1. the aqueous cleavage of the Si-O bond of Si(OSiH3)2(CH3)-OSiH3 (a cluster model of a low-k organosilicate) by H2SO4, 3 further explicit waters, etchant at 1 mol/L, its parts already together, associative path: B3LYP-D4/C-PCM (remark: this method missed its lab check) free energy difference at 25 °C between the two points that fix the ωB97M-V barrier (upper minus lower) 80.5 kJ mol⁻¹
2. free-standing (111) slab of monoclinic (P21/c) Hf0.5Zr0.5O2 with 5 cation layers, Hf and Zr in alternate planes, with 5 H2O taken up on each face per 49 Å² cell: r²SCAN+rVV10 (remark: not checked against measurements; some molecules are loosely bound and turn easily; sensitive to the arrangement of H) ⟨d_M–O⟩ for μ_3-O at the lower-E_vac surface 2.11 angstrom, average QTAIM atomic charge of O coordinated to 3 cations at the surface with the lower vacuum level -1.31 e, ⟨d_M–O⟩ for μ_4-O at the lower-E_vac surface 2.18 angstrom, average QTAIM atomic charge of O coordinated to 4 cations at the surface with the lower vacuum level -1.35 e, average cation–OH bond length for OH coordinated to 1 cation on the lower-vacuum-level face 2.17 angstrom, average Bader charge of OH bonded to 1 cation on the surface with the lower vacuum level -0.70 e
3. RuCl2(CO)3* + Zn* → RuCl(CO)3* + ZnCl* on Ru(0001): rev-vdW-DF2 (remark: this method missed its lab check; only an estimate, as no saddle converged) activation energy relative to the separately adsorbed reactants 0.44 eV
4. Cl⁻ + CHI⁺ ion-pair channel of gas-phase CHClI under electron impact: r²SCAN-D4//ωB97X-D3(BJ) (remark: not checked against measurements) thermochemical threshold at 0 K 8.82 eV
5. dititanium nitride (space group P42/mnm), V_Ti–C complex, C next to 6 Ti and 1 N, including the vacancy's formation, C taken from diamond, removed Ti referred to the pure element: PBEsol on rescaled r²SCAN geometries (remark: not checked against measurements) solution energy E_sol excluding zero-point energy 3.42 eV
6. BCl on W(110): rev-vdW-DF2 Bader net charge Q_ads -0.64 e, ΔΦ_ads at an area of 1.14 nm² per adsorbate 0.25 eV, highest harmonic vibrational frequency of the adsorbate 827 1/cm
7. Al(Me-amd)Cl2 adsorbed on Al-terminated θ-CuAl2(001), Me-amd: N,N'-dimethylacetamidinate: detailed balance with unit sticking on rev-vdW-DF2 (remark: this method missed its lab check on binding energies) log10(k_des/s⁻¹) at 200 °C 1.8, log10(k_des/s⁻¹) at 300 °C 5.3, log10(k_des/s⁻¹) at 400 °C 7.6
8. solid Ga2(C7H8NO)2(Me)4 (C7H8NO has SMILES CC([O-])c1ccccn1), molecular crystal, space group P2/c, 2 formula units per primitive cell: rev-vdW-DF2 density 1.521 g/cm³, lattice parameter (unique axis) 8.522 angstrom
9. Si–N bond cleavage in Si(OH)3-NHSi(CH3)3 (a cluster model of SiCN) by F⁻ in aqueous solution, 3 further explicit waters, etchant at 1 mol/L, associative path: ωB97M-V/SMD//B3LYP-D4 (remark: this method missed its lab check) Gibbs free energy of the reactant complex relative to the separated reactants at 25 °C 17.0 kJ mol⁻¹, Gibbs free energy of the first intermediate (adduct) relative to the separated reactants at 25 °C 41.2 kJ mol⁻¹, Gibbs free energy of the second transition state (H transfer) relative to the separated reactants at 25 °C 68.5 kJ mol⁻¹, Gibbs free energy of the second intermediate (adduct) relative to the separated reactants at 25 °C 52.2 kJ mol⁻¹, G(TS3, H transfer) − G(isolated reactants) at 25 °C 52.5 kJ mol⁻¹, Gibbs free energy of the third intermediate (adduct) relative to the separated reactants at 25 °C 39.8 kJ mol⁻¹
10. Si4O5N2 on Si(001), Si atom (bonded to 3 Si at 2.36 to 2.41 Å; 2.3 Å from the defect's centre; 3.2 Å into the Si from the interface) at a Si vacancy (charge 0; 1.8 Å into the Si from the interface) in a stack: hybrid DFT (HSE06) (remark: one small model of the interface; atoms move off their sites) IAO partial charge on Si in the ground state -0.28 e
11. bare W(110) surface versus an amorphous Si3N4 surface with 4.3 NH2 per nm² and 4.3 NH per nm², initial uptake of HfCl4 after the inhibitor butyltrihydroxysilane (100 Pa; a layer with a one-molecule gap in each cell wherever it stays), precursor at 10 Pa: transition-state theory on optB88-vdW//r²SCAN+rVV10 (no better than guessing on published processes) (remark: r2SCAN+rVV10 missed its lab check on sticking probabilities; first steps on ideal surfaces, not a film's selectivity; one patch of a glass that a learned potential made; the slab has a lower form; this approach missed its lab check on selectivity; uptake on Si3N4 may be too high; uptake on W(110) is rough) log10 of the uptake selectivity for W(110) over Si3N4 (ratio of rates) at 150 °C -7.3, log10 of the uptake selectivity for W(110) over Si3N4 (ratio of rates) at 250 °C -6.9, log10 of the uptake selectivity for W(110) over Si3N4 (ratio of rates) at 350 °C -6.7
12. nickel disilicide, (113) face, fluorite structure, unreconstructed, terrace ending in a whole Si-Ni-Si layer, vicinal to (111), second lowest-energy edge termination in PBEsol at midway chemical potentials, whose least coordinated atom is Si with 5 neighbours, with 1 more Si atom per period than the crystal and its terraces would have: r²SCAN+rVV10 on rescaled PBEsol geometries (remark: not checked against measurements) E_surf (chemical potentials midway between the pure elements' limits) 1.95 J m-2
13. wet-etch step in which HF in water breaks the Si-O bond of the SiO2 cluster model Si(OSiH3)(OH)F-OSiH3, 3 further explicit waters, etchant at 1 mol/L, associative path: DLPNO-CCSD(T)/CBS//B3LYP-D4 plus ωB97M-V/SMD solvation (remark: this method missed its lab check; the change with temperature is unreliable) log10 k (Eyring, per bond, k in s⁻¹, 80 °C, 1 M etchant) 2.7
14. amorphous 2:1:1 indium-gallium-zinc oxide, O atom (neighbours Ga at 1.84 Å (which has 3 O), In at 2.13 Å (6 O), In at 2.15 Å (6 O); 3.07 Å from the defect) at an O vacancy (charge 0; the missing O was bonded to 1 In, 1 Ga and 1 Zn; nearest metals Zn at 1.5 Å, Ga at 1.7 Å, In at 2.1 Å, Ga at 2.9 Å and Zn at 3.5 Å): LAK ΔSCF on r²SCAN geometries (remark: not checked against measurements; a learned potential made the glass) oxygen 1s core-level binding energy minus its mean value in the film without defects -0.26 eV
15. amorphous Al2O3 surface at a coverage of 7.2 F atoms per nm², Zr atom (bonded to 4 Cl, and to F and O of the surface) of intact adsorbed ZrCl4, coverage 0.90 per nm²: PBEsol ΔSCF on r²SCAN+rVV10 geometries (remark: its lab check passed, but had no case like this; one small patch, and a learned potential made the glass; the surface is metastable, as it has a lower form; its calibration, in a metal, may not carry over; a bond of the surface opens; less sure for a transition metal in a compound) Zr 3d5/2 XPS binding energy referred to the vacuum level of the surface before adsorption and calibrated to a single measured peak 188.36 eV
16. substrate-free ultrathin film of anatase-type TiO2 (parent space group I41/amd, (001) orientation, 6 cation layers), at +2% biaxial strain, bare: r²SCAN+rVV10 (remark: this method missed its lab check) interlayer relaxation between cation layers 1 and 2 relative to the bulk (numbered from the surface, averaged over both faces) -2.9 %, interlayer relaxation between cation layers 2 and 3 relative to the bulk (numbered from the surface, averaged over both faces) 0.5 %, interlayer relaxation between cation layers 3 and 4 relative to the bulk (numbered from the surface, averaged over both faces) 0.0 %